DFT results

tetragonal γ-lithium aluminium oxide, (001) slab, thickness t = 7.9 Å by PBE => electron affinity 2.52 eV
Si$_5$Ge$_3$ (#215) by PBEsol => volume 21.1 Å³ per atom
Al2AsP (P3m1), (11-20) surface, 11.9 Å film by PBE => mean distance to the nearest neighbour 2.385 Å, distance between the film's outermost nuclei 10.56 Å, shortest distance between two atoms 2.318 Å
Mg4SiGe (P4/mmm) by PET-OMat-S (machine-learned potential) => shear modulus (Hill average) 43.08 GPa, Young's modulus (Hill average) 104.3 GPa, energy of mixing from Mg2Si and Mg2Ge in the Fm-3m structure -0.696 meV/atom, Poisson's ratio (Hill average) 0.210, longitudinal speed of sound in a polycrystal 6.821 km/s, transverse speed of sound in a polycrystal 4.131 km/s
Cd2HgCl6 (C2/m), sheet, 2 layers by HSE06@PBE => calculated smallest direct gap 4.034 eV
TaWMo2S8 (Pmm2), neutral W-on-S antisite (next to 1 Mo and 2 W), 24-atom cell, from the pure elements by MACE-MPA-0 (machine-learned potential) (remark: doubtful: it includes the strain energy of another functional's geometry) => defect formation energy 5.02 eV
LaRhSi3 (I4mm), (100) surface, 6.4 Å film by PBE (remark: doubtful: it includes the strain energy of another functional's geometry) => surface energy 1.13 J/m²
aktashite (Cu$_6$Hg$_3$As$_4$S$_{12}$), neutral vacancy on the As sublattice (site 2 of 2), relative to the pure elements, supercell of 25 atoms by PBE => defect formation energy 1.51 eV
M'-type yttrium orthotantalate, (010) slab, thickness t = 5.4 Å by SevenNet-0 (machine-learned potential) => surface energy 0.57 J/m²
Na$_2$AgCu$_3$Cl$_6$ (#157) by PBEsol => density 3.466 g/cm³, mean distance to the nearest neighbour 2.365 Å, lattice constant a 6.726 Å, lattice constant c 6.812 Å, mean distance from Ag to its 4 nearest neighbours 2.530 Å, mean distance from Na to its 4 nearest neighbours 2.613 Å
h-MgO (P63/mmc), (11-20) surface, 5.2 Å film by PBEsol => surface energy 1.25 J/m² [measured: MgO (Fm-3m): surface energy = 1.2 J/m² (single crystal, solid-vapour)]
2H-tantalum disulphide, nanosheet, 4 ML by rVV10 => cleavage energy 0.50 J/m²